Calculated properties

Task: estimate the r2SCAN result for the (110) surface of Cr3GaN in P-4m2 (ending in half a plane of Cr over CrGaN).
Answer: directionally averaged tensile surface stress 1.1 N/m

Task: estimate the r2SCAN with HSE06 band edges result for interstitial tantalum (Taᵢ) in hawleyite (cadmium monosulfide) (remark: further charges may be stable).
Answer: no-phonon line energy for electron trapping by the defect in charge state +4 1.12 eV, structural relaxation energy after a defect of charge +4 captures an electron 0.34 eV, average vibrational quantum for electron capture by a centre of charge +4 30 meV, classical NMP barrier (e⁻ capture, initial charge state +4) 0.45 eV, vertical emission energy for radiative electron capture by the +4 state 0.78 eV and emission linewidth at 300 K for electron capture by the +4 charge state 0.33 eV

Q: What does r2SCAN give for Y2MoCrSi2C in Cm?
A: The E_form is -0.6 eV per atom.

Q: What does r2SCAN with HSE06 band edges give for Ti on Ta's site in TbTaO4 in C2/c (remark: further charges may be stable)?
A: The unpaired electron count at charge +2 is 1, the unpaired electron count at charge 0 is 1, the unpaired electron count at charge -1 is 0.00 and the unpaired electron count at charge -2 is 1.

Q: What does r2SCAN give for the (011) face of Ir₃B₂ in No. 74 (terminated by IrB over Ir)?
A: The work function is 5.2 eV.

Task: estimate the DD-RSH-CAM result for a hydrogen-site vacancy (V_{H}) in ethylene glycol (C₂H₆O₂) (site 4a at 0.12 0.12 0.32).
Answer: (0/+) charge transition level above the VBM 5.35 eV, donor ionization energy (0/+) 5.15 eV, acceptor ionization energy (-/0) 7.89 eV and (-/0) charge transition level below the CBM 2.60 eV

Q: What does HSE06 give for the lanthanum-tantalum pair (La_{Zr}–Ta_{Zr}) in monoclinic zirconium(IV) oxide (remark: the host may rearrange around La_Zr–Ta_Zr(+2))?
A: The μ_spin(q = +2) is 2 μ_B.

Task: estimate the HSE06 result for substitutional nitrogen on the sulfur site (N_{S}) in CdGa₄As₄S in No. 160.
Answer: acceptor ionization energy (-/0) 0.04 eV and (-/0) charge transition level below the CBM 1.20 eV

Task: estimate the r2SCAN with HSE06 band edges result for substitutional fluorine on the oxygen site (F_{O}) in zinc-blende ZnO (in the growth that favours it most) (remark: further charges may be stable).
Answer: energy of formation for net charge +1 with the electron chemical potential at the VBM -2.01 eV and energy of formation for net charge 0 with the electron chemical potential at the VBM 0.36 eV

Q: What does r2SCAN give for the (101̄) face of Ca₄SiN₄ in No. 14 (terminated by Ca over Ca and 2 N, from the bulk band edges)?
A: The VBM depth below vacuum is 2.7 eV.

Task: estimate the r2SCAN+rVV10 result for the (0001) face of SiAsSe₃ in No. 148 (terminated by 3 Se over Si).
Answer: theoretical E_gap at the surface 1.37 eV

Q: What does r2SCAN give for a neutral single vacancy (V_{Pd}) in palladium (Pd) (Pd-rich)?
A: The E_f (unrelaxed) is 1.35 eV and the change in total magnetic moment is -0.4 μ_B.